First-principles data

With r2SCAN+rVV10 with HSE06 band edges, we obtain for face-centered cubic Au(111) on top of monoclinic Zn3Mo2O9(001) (remark: this method failed a lab check: a barrier's change between two metals on one substrate) an n-SBH of 1.83 eV and a p-SBH of 2.57 eV.
Calculations on a trigonal CaSb2O6(11-20)/monoclinic MgWO4(010) junction with r2SCAN+rVV10 with HSE06 band edges yield a barrier height for holes going from CaSb2O6 to MgWO4 of -0.385 eV and a barrier height for electrons going from MgWO4 to CaSb2O6 of -0.395 eV.
With r2SCAN+rVV10 with HSE06 band edges, we obtain for a tetragonal MgF2(110)/cubic BP(110) junction a barrier height for holes going from MgF2 to BP of -6.09 eV and a barrier height for electrons going from BP to MgF2 of 1.59 eV.
Calculations on cubic Nb3Pt(111) on top of monoclinic V2O5(001) with r2SCAN+rVV10 with HSE06 band edges (remark: this method failed a lab check: a barrier's change between two metals on one substrate) yield an n-SBH of 0.243 eV and a p-SBH of 2.59 eV.
Calculations on LiTaO3(10−10) covered by TiN(001) with r2SCAN+rVV10 (remark: this method failed a lab check: a work of adhesion's change between two substrates) yield a work of separation of 1.16 J/m2, an adhesion energy W_ad (capped at twice the metal's surface energy) of 1.16 J/m2 and an equilibrium wetting angle θ_eq of 110 degrees.
With r2SCAN+rVV10 with HSE06 band edges, we obtain for cubic LaS(100) on top of InSe(0001) [P-6m2] (remark: this method failed a lab check: a barrier's change between two metals on one substrate) an n-SBH of 0.00565 eV and a p-SBH of 1.10 eV.
With r2SCAN+rVV10 with HSE06 band edges, we obtain for a trigonal Mg4Ta2O9(0001)/monoclinic In2Ge2O7(010) junction a barrier height for holes going from Mg4Ta2O9 to In2Ge2O7 of 0.0989 eV and a barrier height for electrons going from In2Ge2O7 to Mg4Ta2O9 of 2.11 eV.
Calculations on a trigonal Te(10-10)/cubic CaO(100) junction with r2SCAN+rVV10 with HSE06 band edges yield a barrier height for holes going from Te to CaO of 1.57 eV and a barrier height for electrons going from CaO to Te of -3.33 eV.
Calculations on a cubic NbRuSb(110)/cubic SiGe(110) junction with r2SCAN+rVV10 with HSE06 band edges yield a barrier height for holes going from NbRuSb to SiGe of -0.652 eV and a barrier height for electrons going from SiGe to NbRuSb of -0.667 eV.
With r2SCAN+rVV10, we obtain for cubic LaH2(110) on cubic MgAl2O4(110) (remark: this method failed a lab check: work of separation) a work of separation of 1.31 J/m2.
With r2SCAN+rVV10, we obtain for A15 W(100) on CsCl-type PrMg(100) a work of separation of 3.17 J/m2, a closest atomic contact across the interface of 2.89 Å and a contact potential across the interface of 2.64 eV.
Calculations on a La gate on a-Al2O3 with r2SCAN with HSE06 band edges (remark: a learned potential made the glass; doubtful) yield a p-SBH of 4.90 eV.
Calculations on tetragonal AgInS2(101) on rhombohedral CuRhO2(01-12) with r2SCAN+rVV10 yield a work of separation of 1.03 J/m2, a closest atomic contact across the interface of 2.19 Å and an interface dipole of 0.740 eV.
Calculations on rhombohedral Ba2PCl(10-14) on cubic Si(110), lattice match 2 with r2SCAN+rVV10 yield a work of separation of 1.24 J/m2, a closest atomic contact across the interface of 2.29 Å and an interface dipole of -2.93 eV.
With r2SCAN+rVV10 with HSE06 band edges, we obtain for WSTe on ZrS2 (remark: unreliable, as it has next to no gap; this method failed a lab check: barrier for holes) a barrier height for holes going from ZrS2 to WSTe of -1.78 eV.
Calculations on hexagonal Zr(10-11) on orthorhombic As2SO6(001) with r2SCAN+rVV10 (remark: this method failed a lab check: work of separation) yield a work of separation of 5.30 J/m2.
With r2SCAN+rVV10 with HSE06 band edges, we obtain for P63/mmc MoS2(0001) on Pna21 MgGeN2(010) a barrier height for holes going from MoS2 to MgGeN2 of 0.955 eV and a barrier height for electrons going from MgGeN2 to MoS2 of -1.76 eV.
With r2SCAN+rVV10, we obtain for rhombohedral Pt3Te4(0001) on cubic Rb2PbCl6(111) (remark: this method failed a lab check: work of separation) a work of separation of 0.319 J/m2.
Calculations on hexagonal NbB2(10-11) on top of tetragonal InGaAs2(100) [zincblende (110)] with r2SCAN+rVV10 with HSE06 band edges (remark: this method failed a lab check: a barrier's change between two metals on one substrate) yield an n-SBH of -0.241 eV and a p-SBH of 0.800 eV.
Calculations on α-Ge3N4(10-10) on tetragonal AlInP2(100) [zincblende (110)] with r2SCAN+rVV10 yield a work of separation of 2.24 J/m2, a closest atomic contact across the interface of 1.86 Å and an interface dipole of -1.00 eV.
Calculations on a hexagonal Na3As(10-10)/rhombohedral GeTe(11-20) junction, lattice match 2 with r2SCAN+rVV10 with HSE06 band edges yield a barrier height for holes going from Na3As to GeTe of 0.189 eV and a barrier height for electrons going from GeTe to Na3As of 0.200 eV.
Calculations on the InAlAs (In content 18.75%)/GaAs heterojunction on In0.625Ga0.375P(001) with HSE06+SOC yield a barrier height for electrons going from In0.1875Al0.8125As to GaAs of -0.315 eV, a barrier height for holes going from In0.1875Al0.8125As to GaAs of -0.491 eV, a theoretical band gap E_g of In0.1875Al0.8125As of 1.95 eV and a theoretical band gap E_g of GaAs of 1.14 eV.
Calculations on cubic LaSn3(100) on NaCl-type ThP(100) with r2SCAN+rVV10 yield a work of separation of 1.40 J/m2, a closest atomic contact across the interface of 2.53 Å and a contact potential across the interface of 0.610 eV.
With r2SCAN+rVV10, we obtain for orthorhombic Cs2Se3(010) on cubic Si(110), lattice match 2 a work of separation of 0.477 J/m2, a closest atomic contact across the interface of 2.39 Å and an interface dipole of -2.87 eV.
With r2SCAN+rVV10, we obtain for Pnma SrCaGe(001) on P-1 HfZrO4(001) [baddeleyite (001)] a work of separation of 1.30 J/m2, a closest atomic contact across the interface of 2.28 Å and an interface dipole of -1.04 eV.
With DD-RSH-CAM with spin-orbit coupling, we obtain for monoclinic BiScO3 a theoretical DD-RSH-CAM minimum direct gap minus fundamental gap of 0.16 eV.
Calculations on a zircon-type ThSiO4(100)/rhombohedral Sb2TeSe2(0001) junction with r2SCAN+rVV10 with HSE06 band edges yield a barrier height for holes going from ThSiO4 to Sb2TeSe2 of -3.18 eV and a barrier height for electrons going from Sb2TeSe2 to ThSiO4 of 3.12 eV.
Calculations on Rh(111) on Li2CO3(001) (zabuyelite structure) with r2SCAN+rVV10 yield an interfacial distance of 2.47 Å.
Calculations on the Er/ZnS(001) metal-semiconductor junction with r2SCAN meta-GGA yield a specific interfacial energy of -3.79 J/m2.
With r2SCAN+rVV10, we obtain for zircon-type HfSiO4(100) on trigonal Pr2O3(0001) a work of separation of 1.95 J/m2, a closest atomic contact across the interface of 2.01 Å and an interface dipole of 1.40 eV.
With r2SCAN meta-GGA, we obtain for Pt3Ca on amorphous ZrO2 (remark: a learned potential made the glass; this method failed a lab check: effective work function on HfO₂) an EWF of 4.13 eV.
With r2SCAN+rVV10 with HSE06 band edges, we obtain for a hexagonal AlN(0001)A/orthorhombic InS(101) junction a barrier height for holes going from AlN to InS of -1.33 eV and a barrier height for electrons going from InS to AlN of 2.43 eV.